Calculated properties

According to r²SCAN+rVV10, the band of the antisymmetric C-H stretch of CH3 bonded to two Al (the lower in wavenumber of 2 such; one mode per cell) at the reacting site after the step O-SiMe3* + Al2Me6 → O-Al2Me5* + SiMe4 (earlier: SiMe3(NMe2) binds at O-H and loses NMe2 as HNMe2) on α-cristobalite SiO₂(101) slab bearing 4.9 single silanols (≡Si-OH) per square nanometer of surface (1.6 nm² surface cell) (remark: such values missed their lab check in r2SCAN+rVV10; the product may have lower forms) has a band position (harmonic approximation) of 3096 cm^-1, a fundamental frequency in the Morse oscillator model of 2970 cm^-1 and a harmonic frequency with H replaced by D of 2293 cm^-1. According to rev-vdW-DF2, the band of the symmetric Si-C stretch of CH3 bonded to Si (one mode per cell) at the reacting site after the step N-H* + SiMe3(NMe2) → N-SiMe3* + HNMe2 on Si(100)-(2×1), with one NH2 and one H on each dimer, and every NH2 on the same side of the row (1.2 nm² cell) (remark: the product may have lower forms) has a band position (harmonic approximation) of 577 cm^-1. According to DFT (r2SCAN), N replacing O paired with N replacing O (NO–NO) in rhombohedral lanthanum aluminum oxide (charge 0, C1 symmetry, local vibrational mode: the only one found about its light atoms) (remark: its lab check passed, but had no case like this) has a harmonic wavenumber ν̃ of 820 cm^-1 and a harmonic vibrational wavenumber after double ¹⁴N → ¹⁵N substitution of the defect's two N atoms of 813 cm^-1. According to r²SCAN+rVV10, the band of the bend of CH bonded to two C and Ru (the 2nd highest in wavenumber of 6 such; one mode per cell) at the reacting site after the step RuCp2 → Ru(C5H5)* + C5H5* on bare (111)-oriented Cu (0.9 nm² surface cell) (remark: such values missed their lab check in r2SCAN+rVV10; the product may have lower forms) has a band position (harmonic approximation) of 1267 cm^-1 and a harmonic frequency with H replaced by D of 993 cm^-1. According to DFT (r2SCAN), N replacing O paired with Al replacing Sn (NO–AlSn) in tetragonal rutile stannic oxide (charge +4, C1 symmetry, local vibrational mode: the 3rd highest of 6 found about its light atoms, mainly a stretch of O-Al) (remark: its lab check passed, but had no case like this; the defect has a further local mode, which wasn't calculated) has a harmonic wavenumber ν̃ of 862 cm^-1 and a harmonic frequency ω with an O atom 1.72 Å away from the defect's Al labeled as ¹⁸O instead of ¹⁶O of 837 cm^-1. At the DFT (PBEsol) level, the band of the symmetric N-H stretch of NH2 bonded to two Ru (2 modes per cell) at the reacting site after the step N2H4 → NH2* + NH2* (N2H4 dissociates at its N-N bond) on bare (0001)-oriented Ru (1.0 nm² surface cell) (remark: such values missed their lab check in r2SCAN+rVV10; the product may have lower forms) shows an intensity-weighted average harmonic wavenumber of 3315 cm^-1. At the DFT (PBEsol) level, the band of the symmetric N-C stretch of CH3 bonded to N (one mode per cell) at the reacting site after the step SiMe3(NMe2) → SiMe3* + NMe2* on bare (111)-oriented Au (1.2 nm² surface cell) (remark: such values missed their lab check in r2SCAN+rVV10; the real surface's full reconstruction is left out; the product may have lower forms) shows a band position (harmonic approximation) of 917 cm^-1. According to r²SCAN+rVV10, a gain peak (mostly the C-H stretch of CH3 bonded to N; the lower in wavenumber of 2 such) in the infrared difference spectrum (after less before, reacting groups only, field normal to the surface, 20 cm-1 line width) of the step SiMe3(NMe2) → SiMe3* + NMe2* on bare monoclinic ZrO2(-111) (1.3 nm² cell) (remark: such values missed their lab check in r2SCAN+rVV10; the product may have lower forms) has a band position (harmonic approximation) of 2765 cm^-1. At the r²SCAN+rVV10 level, the band of the P-Si stretch of Si bonded to three C and P (one mode per cell) at the reacting site after the step SiMe3(NMe2) → SiMe3* + NMe2* on bare InP(110) (1.5 nm² surface cell) (remark: the product may have lower forms) shows a band position (harmonic approximation) of 430 cm^-1 and a harmonic frequency with H replaced by D of 417 cm^-1. According to DFT (r2SCAN), Ge replacing Al paired with C replacing O (GeAl–CO) in sapphire (aluminium oxide) (charge +1, C1 symmetry, local vibrational mode: the only one) (remark: its lab check passed, but had no case like this; may lie within the host's longitudinal optical band) has a harmonic wavenumber ν̃ of 923 cm^-1 and a harmonic LVM frequency (defect carbon as ¹³C instead of ¹²C) of 893 cm^-1. According to RPBE, O replacing S paired with Cl replacing S (OS–ClS) in 2H-molybdenum(IV) sulfide (2H polytype, at the measured lattice, charge 0, Cs symmetry, local vibrational mode: the 3rd highest of 3) (remark: may lie within the host's longitudinal optical band) has a harmonic wavenumber ν̃ of 483 cm^-1. According to DFT (PBEsol), the band of the antisymmetric Hf-O stretch of O bonded to three Hf (mixed with the skeletal bend at Hf bonded to Cl and four O; Hf-O stretch of O bonded to two Hf; the 2nd highest in wavenumber of 3 such; one mode per cell) at the reacting site after the step O-H* + (O)2HfCl2* → (O)3HfCl* + HCl (earlier: HfCl4 binds at O-H and loses Cl as HCl, then the grafted group loses Cl as HCl to another O-H; one surface proton had also moved) on hydroxylated m-HfO₂(001) (7.6 μ-OH per nm²) (1.1 nm² surface cell) (remark: such values missed their lab check in r2SCAN+rVV10; the product may have lower forms; less sure, as it couples to atoms that were held) has a band position (harmonic approximation) of 658 cm^-1. At the DFT (r2SCAN) level, interstitial F paired with Zn replacing Ga (Fᵢ–Zn_Ga) in alpha-gallium(III) nitride (charge -1, Cs symmetry, local vibrational mode: the 6th highest of 6, mainly a stretch of Zn-F, in a phonon gap) (remark: its lab check passed, but had no case like this) shows a harmonic wavenumber ν̃ of 406 cm^-1. At the DFT (r2SCAN) level, Al on Zn's site next to Cu on Zn's site in wurtzite ZnO (space group P63mc) (charge 0, C1 symmetry, local vibrational mode: the 4th highest of 7, mostly of atoms other than the defect's Al) (remark: its lab check passed, but had no case like this; the structure may be metastable in r2SCAN) shows a harmonic wavenumber ν̃ of 658 cm^-1. According to DFT (PBEsol), the band of the bend of OH bonded to Ga and In (the higher in wavenumber of 2 such; one mode per cell) at the reacting site after the step O-GaMe2* + H2O → O-GaMe(OH)* + CH4 (earlier: GaMe3 binds at O-H and loses Me as CH4) on amorphous InGaZnO₄ surface with 6.9 OH groups per nm² (1.2 nm² surface cell) (remark: such values missed their lab check in r2SCAN+rVV10; one small patch, and a learned potential made the glass; the product may have lower forms) has a band position (harmonic approximation) of 1013 cm^-1. At the DFT (r2SCAN) level, interstitial H paired with a W monovacancy (Hᵢ–V_W) in tungstenite (tungsten disulphide) (space group #194) (2H polytype, at the measured lattice, charge 0, Cs symmetry, local vibrational mode: the 2nd highest of 3, a bend or wag of H across its bond to S) shows a harmonic wavenumber ν̃ of 711 cm^-1, a wavenumber ν̃ in the harmonic approximation for ²H on the defect's H site of 514 cm^-1 and a harmonic frequency with ³⁴S substituted for ³²S at a site 1.35 Å from the defect's H of 711 cm^-1. At the DFT (r2SCAN) level, Si on Ga's site next to Si on Ga's site in zinc-blende GaP (space group F-43m) (charge +1, C2v symmetry, local vibrational mode: the 3rd highest of 6, shared by the defect's Si and Si) (remark: a nearby empty level may soften the modes too much) shows a harmonic wavenumber ν̃ of 447 cm^-1, an ω_harm (64-site cell, 1 k-point) of 452 cm^-1 and a harmonic frequency with ³⁰Si replacing ²⁸Si at both Si sites of the defect of 439 cm^-1. According to r²SCAN+rVV10, the band of the N-H stretch of hydrogen-bonded NH bonded to two Si (the lower in wavenumber of 2 such; one mode per cell) at the reacting site after the step N-H* + SiHCl3 → N-SiHCl2* + HCl on (0001) face of beta-Si₃N₄ carrying 6.0 NH₂ sites and 6.0 NH sites per nm² (1.5 nm² surface cell) (remark: such values missed their lab check in r2SCAN+rVV10; the product may have lower forms) has a band position (harmonic approximation) of 3219 cm^-1 and a harmonic frequency with H replaced by D of 2354 cm^-1. At the PBEsol at r²SCAN's lattice level, interstitial H paired with interstitial H (Hᵢ–Hᵢ) in β-carborundum (3C polytype, charge 0, Cs symmetry, local vibrational mode: the 3rd highest of 5, a bend or wag of H across its bond to Si) shows a harmonic wavenumber ν̃ of 1374 cm^-1. According to rev-vdW-DF2, the band of the bend of CH bonded to two C and Ru (mixed with the C-C stretch of CH bonded to two C and Ru; the 4th highest in wavenumber of 6 such; 2 modes per cell) at the reacting site after the step RuCp2 → Ru(C5H5)* + C5H5* on Ir(111), with a quarter layer of O in fcc hollows (2×2) (1.0 nm² cell) (remark: such values missed their lab check in r2SCAN+rVV10; the product may have lower forms) has an intensity-weighted average harmonic wavenumber of 988 cm^-1. According to DFT (r2SCAN), the O self-interstitial paired with Si replacing Hf (Oᵢ–Si_Hf) in ordered Hf₀.₅Zr₀.₅O₂ (space group #7) (polar orthorhombic phase, Hf and Zr in alternate (001) planes, charge -2, at a 3-fold site of O, C1 symmetry, local vibrational mode: the highest of 3 found about its light atoms, mainly a stretch of Si-O) (remark: its lab check passed, but had no case like this) has a harmonic wavenumber ν̃ of 862 cm^-1, a ¹⁸O-labelled mode wavenumber in the harmonic approximation (label replacing the ¹⁶O of the defect) of 839 cm^-1 and a harmonic vibrational frequency with silicon-30 substituted for the defect's silicon-28 atom of 855 cm^-1. At the rev-vdW-DF2 level, the band of the bend of SiH bonded to two Ge and Si (the higher in wavenumber of 2 such; one mode per cell) at the reacting site after the step BH3(g) → BH2* + H* (at the two atoms of one dimer (bare Si and bare Si)) on adsorbate-free Si₀.₅Ge₀.₅(001)-2×1 (2.5 nm² surface cell) (remark: the product may have lower forms) shows a band position (harmonic approximation) of 586 cm^-1. At the r²SCAN+rVV10 level, the band of the antisymmetric C-H stretch of CH3 bonded to N (mixed with the C-H stretch of CH3 bonded to N; the 2nd highest in wavenumber of 3 such; 7 modes per cell) at the reacting site after the step Hf(NMe2)4 → Hf(NMe2)3* + NMe2* on bare AlN(101̄0) (0.9 nm² surface cell) (remark: the product may have lower forms) shows an intensity-weighted average harmonic wavenumber of 2997 cm^-1, a fundamental frequency in the Morse oscillator model of 2866 cm^-1 and a harmonic frequency with H replaced by D of 2220 cm^-1. According to rev-vdW-DF2, the band of the rock of CH3 bonded to Ga and Mo (the lower in wavenumber of 2 such; one mode per cell) at the reacting site after the step GaMe3 → GaMe2* + Me* on bare (110)-oriented Mo (1.1 nm² surface cell) (remark: such values missed their lab check in r2SCAN+rVV10; the product may have lower forms) has a band position (harmonic approximation) of 562 cm^-1. According to r²SCAN+rVV10, a gain peak (mostly the C-O stretch of O bonded to C and two W) in the infrared difference spectrum (after less before, reacting groups only, field normal to the surface, 20 cm-1 line width) of the step Mo(CO)6 → Mo(CO)5* + CO* on bare W(110) (1.1 nm² cell) (remark: such values missed their lab check in r2SCAN+rVV10; the product may have lower forms) has a band position (harmonic approximation) of 1389 cm^-1. At the DFT (r2SCAN) level, interstitial H paired with Ti replacing Mg (Hᵢ–Ti_Mg) in periclase (magnesia) (charge 0, C3v symmetry, local vibrational mode: the highest of 2, mainly a stretch of Ti-H) shows a harmonic wavenumber ν̃ of 2055 cm^-1 and a wavenumber ν̃ in the harmonic approximation for ²H on the defect's H site of 1469 cm^-1.